First-principles data

Within PBE0, monoclinic GaIn2Sc3N6 (space group P2/m, No. 10) is found to have a computed band gap of 3.27 eV. Within revPBE, SiGeO4 (space group C2221) (remark: doubtful: it includes the strain energy of another functional's geometry) is found to have an enthalpy of formation of -1.84 eV atom⁻¹.